Calculated properties

At the HSE06 hybrid DFT level, monoclinic PbGe7SeTe7 (Cm) (uniaxial strain ε = -4.5% along [100]) shows a calculated direct gap E_g,dir of 1.085 eV.

At the MACE-MPA-0+D3(BJ) (machine-learned potential) level, trigonal SnMg5S4Te2 (P3m1) shows a ΔH_f of -1.0 eV atom⁻¹.

According to mTASK, orthorhombic GaAlS2Se (Cmc21) ((010) biaxial strain, ε = +0.8%) (remark: doubtful) has an electron effective mass m* of 0.46 m₀.

According to GGA-PBEsol, orthorhombic Al2CuNi (Imm2) ((001) biaxial strain, ε = +2%) has a D(E) averaged from about 0.2 eV below to about 0.2 eV above E_F of 0.389 states/eV per atom, a Fermi-surface average of v_F of 6.595 10⁵ m/s, an E(ε) − E(0) of 7.661 meV/atom and an average in-plane stress (tensile positive) of 4.787 GPa.